DFT results

Within rev-vdW-DF2, the surface reaction CH2C(CH)CH2_ads → CH2C(C)CH2_ads + H_ads on single-crystal Ru(0001) is found to have a dTS(C-H), breaking bond of 1.59 angstrom, a TS imaginary mode frequency with a frozen slab (absolute value) of 806 cm^-1, a net Bader charge of the adsorbate at the transition state of -0.70 e and a ZPE difference between transition state and initial state of -0.11 eV.
the surface reaction (CH3)3CN_ads → CH3C(CH2)(CH3)N_ads + H_ads on single-crystal Mo(321) was studied in rev-vdW-DF2, where its dTS(C-H), breaking bond equals 1.53 angstrom, its TS imaginary mode frequency with a frozen slab (absolute value) equals 1041 cm^-1, its net Bader charge of the adsorbate at the transition state equals -1.29 e and its ZPE difference between transition state and initial state equals -0.18 eV.
Within rev-vdW-DF2, Rh(acac)2* → Rh(CH3C(O)CHC(CH2)O)(acac)* + H* on Rh(111) (acac: acetylacetonate) is found to have a dTS(C-H), breaking bond of 1.41 angstrom, a TS imaginary mode frequency with a frozen slab (absolute value) of 724 cm^-1, a net Bader charge of the adsorbate at the transition state of -0.43 e and a ZPE difference between transition state and initial state of -0.13 eV.
the reaction CH3O* → HCHO* + H* on Al/Ir-terminated IrAl(110) was studied in rev-vdW-DF2, where its dTS(C-H), breaking bond equals 1.47 angstrom, its TS imaginary mode frequency with a frozen slab (absolute value) equals 760 cm^-1, its net Bader charge of the adsorbate at the transition state equals -0.71 e and its ZPE difference between transition state and initial state equals -0.14 eV.
Within rev-vdW-DF2, the reaction Ni(dmap)* + O* → Ni(CH3N(CH2)CH2CH(CH3)O)* + OH* on Ni(111) (dmap: 1-dimethylamino-2-propoxide) is found to have a dTS(C-H), breaking bond of 1.49 angstrom, a length of the forming H-O bond in the transition state of 1.18 angstrom, a TS imaginary mode frequency with a frozen slab (absolute value) of 1387 cm^-1, a net Bader charge of the adsorbate at the transition state of -0.70 e and a ZPE difference between transition state and initial state of -0.21 eV.
*CH3C(CH)N → *CH3C(C)N + *H on the Al/Ni-terminated NiAl(110) facet was studied in rev-vdW-DF2, where its dTS(C-H), breaking bond equals 1.69 angstrom, its TS imaginary mode frequency with a frozen slab (absolute value) equals 729 cm^-1, its net Bader charge of the adsorbate at the transition state equals -2.19 e and its ZPE difference between transition state and initial state equals -0.14 eV.
CH3CH2C_ads → CH3CHC_ads + H_ads on silicon-terminated TiSi2(111) with the C54 structure was studied in rev-vdW-DF2, where its dTS(C-H), breaking bond equals 1.61 angstrom, its TS imaginary mode frequency with a frozen slab (absolute value) equals 864 cm^-1, its net Bader charge of the adsorbate at the transition state equals -1.84 e and its ZPE difference between transition state and initial state equals -0.13 eV.
Within rev-vdW-DF2, the reaction Mo(N(CH3)2)2* → Mo(CH3NCH2)(N(CH3)2)* + H* on Mo/N-terminated β-Mo2N(001) (remark: the barrier may be too low, as DFT didn't follow the whole path) is found to have a dTS(C-H), breaking bond of 1.52 angstrom, a TS imaginary mode frequency with a frozen slab (absolute value) of 995 cm^-1, a net Bader charge of the adsorbate at the transition state of -0.44 e and a ZPE difference between transition state and initial state of -0.16 eV.
the loss of one H atom from adsorbed C2H4 to the Ir(111) surface, leaving CH2CH* and H*, at a CH3C precoverage of 3.9 per nm² (periodic surface cell of 1.03 square nanometres) was studied in rev-vdW-DF2, where its dTS(C-H), breaking bond equals 1.48 angstrom, its TS imaginary mode frequency with a frozen slab (absolute value) equals 664 cm^-1, its net Bader charge of the adsorbate at the transition state equals -0.22 e and its ZPE difference between transition state and initial state equals -0.13 eV.
the step in which adsorbed CCHCHC and adsorbed O react to give adsorbed CCHCC and adsorbed OH on W(110) was studied in rev-vdW-DF2, where its dTS(C-H), breaking bond equals 1.69 angstrom, its length of the forming H-O bond in the transition state equals 1.16 angstrom, its TS imaginary mode frequency with a frozen slab (absolute value) equals 1312 cm^-1, its net Bader charge of the adsorbate at the transition state equals -2.93 e and its ZPE difference between transition state and initial state equals -0.18 eV.
Within rev-vdW-DF2, the step in which adsorbed CHCHCCHO and adsorbed O react to give adsorbed CHCHCCO and adsorbed OH on Cu(111) is found to have a dTS(C-H), breaking bond of 1.37 angstrom, a length of the forming H-O bond in the transition state of 1.27 angstrom, a TS imaginary mode frequency with a frozen slab (absolute value) of 1610 cm^-1, a net Bader charge of the adsorbate at the transition state of -1.72 e and a ZPE difference between transition state and initial state of -0.17 eV.
the TaN(10-11) surface reaction CH3CH* → CH2CH* + H* (ε phase, N-terminated slab) was studied in rev-vdW-DF2 (remark: the barrier may be too low, as DFT didn't follow the whole path), where its dTS(C-H), breaking bond equals 1.81 angstrom, its TS imaginary mode frequency with a frozen slab (absolute value) equals 316 cm^-1, its net Bader charge of the adsorbate at the transition state equals -0.96 e and its ZPE difference between transition state and initial state equals -0.10 eV.
Within rev-vdW-DF2, the elementary step CH3C(CH2)NH2* + * → CH2C(CH2)NH2* + H* on CoSi2(111) with Si termination is found to have a dTS(C-H), breaking bond of 1.64 angstrom, a TS imaginary mode frequency with a frozen slab (absolute value) of 979 cm^-1, a net Bader charge of the adsorbate at the transition state of -0.40 e and a ZPE difference between transition state and initial state of -0.20 eV.
Within rev-vdW-DF2, the reaction NiCp2* → Ni(cyclo[CCHCHCHCH])(Cp)* + H* on Ni/Si-terminated NiSi(111) precovered with 1.3 (Cp) per nm² (periodic surface cell of 1.54 square nanometres) is found to have a dTS(C-H), breaking bond of 1.56 angstrom, a TS imaginary mode frequency with a frozen slab (absolute value) of 816 cm^-1, a net Bader charge of the adsorbate at the transition state of -0.80 e and a ZPE difference between transition state and initial state of -0.19 eV.
Within rev-vdW-DF2, the reaction cyclo[CH2CH2CH2CH2CH2CH2]* → cyclo[CH2CH2CH2CH2CH2CH]* + H* on Al-terminated γ-TiAl(110) is found to have a dTS(C-H), breaking bond of 1.64 angstrom, a TS imaginary mode frequency with a frozen slab (absolute value) of 1279 cm^-1, a net Bader charge of the adsorbate at the transition state of -0.76 e and a ZPE difference between transition state and initial state of -0.20 eV.
the reaction CH4* → CH3* + H* on Al/Co-terminated CoAl(110) was studied in rev-vdW-DF2, where its dTS(C-H), breaking bond equals 1.51 angstrom, its TS imaginary mode frequency with a frozen slab (absolute value) equals 986 cm^-1, its net Bader charge of the adsorbate at the transition state equals -0.23 e and its ZPE difference between transition state and initial state equals -0.12 eV.
Within rev-vdW-DF2, CHNH2* ⟶ CNH2* + H* at the Ni-terminated (100) facet of δ-phase Ni2Si (lattice constants b < a < c) is found to have a dTS(C-H), breaking bond of 1.64 angstrom, a TS imaginary mode frequency with a frozen slab (absolute value) of 617 cm^-1, a net Bader charge of the adsorbate at the transition state of -0.14 e and a ZPE difference between transition state and initial state of -0.17 eV.
*CH2NH2 → *CHNH2 + *H on the Al/Rh-terminated RhAl(110) facet was studied in rev-vdW-DF2, where its dTS(C-H), breaking bond equals 1.66 angstrom, its TS imaginary mode frequency with a frozen slab (absolute value) equals 756 cm^-1, its net Bader charge of the adsorbate at the transition state equals -0.47 e and its ZPE difference between transition state and initial state equals -0.15 eV.
the reaction CH3CH* → CH2CH* + H* on Si-terminated tetragonal WSi2(112) was studied in rev-vdW-DF2, where its dTS(C-H), breaking bond equals 1.67 angstrom, its TS imaginary mode frequency with a frozen slab (absolute value) equals 959 cm^-1, its net Bader charge of the adsorbate at the transition state equals -1.16 e and its ZPE difference between transition state and initial state equals -0.16 eV.
the surface reaction CH3CH(CH2)OH_ads → CH3CH(CH)OH_ads + H_ads on single-crystal Co(0001) was studied in rev-vdW-DF2, where its dTS(C-H), breaking bond equals 1.61 angstrom, its TS imaginary mode frequency with a frozen slab (absolute value) equals 863 cm^-1, its net Bader charge of the adsorbate at the transition state equals -0.46 e and its ZPE difference between transition state and initial state equals -0.15 eV.
the reaction CH3CH2CH2CH3* → CH3CH2CH2CH2* + H* on Si-terminated ZrSi2(021) (axes c < a < b) was studied in rev-vdW-DF2 (remark: the barrier may be too low, as DFT didn't follow the whole path), where its dTS(C-H), breaking bond equals 1.76 angstrom, its TS imaginary mode frequency with a frozen slab (absolute value) equals 236 cm^-1, its net Bader charge of the adsorbate at the transition state equals -0.82 e and its ZPE difference between transition state and initial state equals -0.16 eV.
Within rev-vdW-DF2, the dissociation of adsorbed cyclo[CH2CH2CHCHCH] into adsorbed cyclopentadiene and H on the Al-terminated (100) surface of RuAl is found to have a dTS(C-H), breaking bond of 1.52 angstrom, a TS imaginary mode frequency with a frozen slab (absolute value) of 1258 cm^-1, a net Bader charge of the adsorbate at the transition state of -1.32 e and a ZPE difference between transition state and initial state of -0.17 eV.